V2Al5Ge5 in Cmcm, (010) surface
functional: PBEsol
workfunction: 4.46 eV